First-principles data

amorphous HfO2 (6.7 OH/nm²) after the reaction Ru(dmbd)(CO)3 → Ru(dmbd)(CO)2* + CO, reaction Ru(dmbd)(CO)2* + H2 → RuH(CO)2(dmbd·H)*, 1.19 nm² periodic slab, gas held at 10 Pa
functional: transition-state theory on rev-vdW-DF2//r2SCAN+rVV10
remark: not checked against measurements; one patch of a glass that a learned potential made; the precursor's own reaction is doubtful
base-10 logarithm of the unimolecular rate constant from the adsorbed state in s⁻¹ at 250 °C: -3.6

bare TiN(100) surface, diethylzinc adsorbed on a full inhibitor layer of butanethiol (bound by BuSH → C4H9S* + ½ H2; 5.6 per nm²), less one molecule per cell,, 1.78 nm² periodic slab, gas held at 10 Pa
functional: transition-state theory on optB88-vdW//r2SCAN+rVV10
remark: not checked against measurements; the reference layer relaxed to a lower form; with estimated vibrations
base-10 logarithm of the equilibrium fractional coverage of the intact adsorbate at 250 °C, without reactions: -7.6

bare (110) face of tungsten, reaction C8H17S* → C8H17* + S* at a full inhibitor layer of 1-octanethiol (bound by OctSH → C8H17S* + ½ H2; 6.1 per nm²), A = 1.48 nm² per cell
functional: rev-vdW-DF2//r2SCAN+rVV10
remark: r2SCAN+rVV10 missed its lab check on layers' densities and losses
activation energy barrier: 0.62 eV

bare (0001) face of ruthenium, reaction [C5H6O2]H* + HfCpCl3 → [C5H6O2]Hf(C5H5)Cl2* + HCl (HfCpCl3 = trichloro(cyclopentadienyl)hafnium) at a full inhibitor layer of acetylacetone (enol) (bound by Hacac → C5H7O2* + ½ H2; 2.5 per nm²), 1.57 nm² periodic slab, gas held at 10 Pa
functional: transition-state theory on optB88-vdW//r2SCAN+rVV10
remark: not checked against measurements; from a constrained structure, not a true saddle; the products lie above the transition state; with estimated vibrations
log10 of the site-normalised net rate (s⁻¹) at 150 °C, parallel reactions not considered: -0.8
log10 of the site-normalised net rate (s⁻¹) at 250 °C, parallel reactions not considered: -1.0
log10 of the site-normalised net rate (s⁻¹) at 350 °C, parallel reactions not considered: -1.2

dried amorphous SiO2 with 1.4 × 10¹⁴ free OH/cm² and strained, exposed surface Si, reaction HfCl4 → HfCl3* + Cl*, 1.45 nm² periodic slab, gas held at 10 Pa
functional: transition-state theory on rev-vdW-DF2//r2SCAN+rVV10
remark: this method missed its lab check on sticking probabilities; one patch of a glass that a learned potential made; other bonds change too; the slab has a lower form; with estimated vibrations
base-10 logarithm of the unimolecular rate constant from the adsorbed state in s⁻¹ at 250 °C: 3.2